monoclinic hafnium oxide, Co in an interstitial position (Co_i), charge +3, spin 1, about Ci symmetry, nucleus: Co with 4 O at 1.82 to 1.84 Å and 2 Hf at 2.59 Å, part of the defect and with the most spin; DD-PBE0 on HSE06 geometries (remark: transition-metal guests' couplings missed their lab check; the orbital term is left out, and may be large); isotropic ⁵⁹Co hyperfine coupling a 78.2 MHz; axial ⁵⁹Co hyperfine coupling b (A∥ = a + 2b) -31.3 MHz
SiGe:In (F-43m, N_In = 8.7×10²⁰ cm⁻³, 3.7% of Ge sites), ordered alloy, periodic array of neutral dopants, at the undoped r2SCAN lattice, no spin-orbit coupling; TASK on r2SCAN geometries (remark: not checked against measurements); Fermi level below the valence band edge (undoped host with as many holes in jellium) 0.364 eV
amorphous Al2O3 with 7.2 OH per 100 Å² of surface, reaction Mo(cht)(CO)3 → Mo(cht)(CO)2* + CO (Mo(cht)(CO)3 = tricarbonyl(cycloheptatriene)molybdenum) at a full inhibitor layer of bis(dimethylamino)dimethylsilane (bound by SiMe2(NMe2)2 + H* → SiC4H12N* + C2H7N; 1.8 per nm²), less one molecule per cell,, 1.11 nm² cell, gas at 10 Pa; transition-state theory on HSE06-D3(BJ)//r2SCAN+rVV10 (remark: not checked against measurements; one patch of a glass that a learned potential made; the slab has a lower form; with estimated vibrations); Arrhenius activation energy of the reaction from the adsorbed state (250 °C) 1.59 eV; log10 of the rate constant of the reaction from the adsorbed state in s⁻¹ (250 °C) -2.2; log10 of the reverse rate constant in s⁻¹ (250 °C) 6.7; log10 of the reaction probability per collision (250 °C) -11.1
polar o-Hf0.5Zr0.5O2 with 12.5% of the cations replaced by Ce, stress-free, one quasi-random Hf14Zr14Ce4O64 cell, uniform polarization reversal with the polar and spacer layers swapping roles; r2SCAN+rVV10 (remark: the band's highest image may be no saddle; another path to the same state is lower); volume per cation site (at the transition state) 37.43 Å³; calculated band gap (at the transition state) 2.45 eV
amorphous InGaZnO4 of low density (4.75 g/cm³), O atom (bonded to 1 In, 2 Ga and 1 Zn at 1.89 to 2.34 Å), defect-free, quenched sample 8; HSE06 on r2SCAN geometries (remark: such values missed their lab check; a learned potential made the glass); quadrupole coupling C_Q of ¹⁷O 4.19 MHz
reaction of NbI5 with Si2H6 to form Nb(SiH3)I4 and SiH3I in the gas phase; ωB97M-V//ωB97X-D3(BJ) (remark: not checked against measurements); reaction enthalpy at 298 K -12.1 kJ/mol; Gibbs energy of reaction at 100 °C and 1 bar -16.4 kJ/mol; Gibbs energy of reaction at 200 °C and 1 bar -17.7 kJ/mol; Gibbs energy of reaction at 300 °C and 1 bar -18.9 kJ/mol; Gibbs energy of reaction at 400 °C and 1 bar -20.2 kJ/mol
N_O in amorphous In-Ga-Zn-O (In:Ga:Zn = 2:2:1), at an O site originally bonded to Ga at 1.86 Å, Ga at 1.92 Å, In at 2.17 Å; DFT-r2SCAN (remark: a learned potential made the glass; not checked against measurements, and a related check on crystals missed; the RPA puts such levels lower in energy; one site in one model); transition level below conduction band (+1/-1) 0.92 eV
polar orthorhombic (Pca21) HfO2 with Nd on 6.25% of the cation sites and compensating vacancies on 1.56% of the O sites, stress-free, one quasi-random Hf30Nd2O63 cell, single domain, axis 1 the long one and 3 along the polarization as counted from fluorite; DFT-r2SCAN (remark: not checked against measurements); piezoelectric constant e33 -1.37 C/m²; piezoelectric constant e31 -1.81 C/m²; piezoelectric constant e32 -1.52 C/m²; piezoelectric constant e15 -0.33 C/m²; piezoelectric constant e24 0.57 C/m²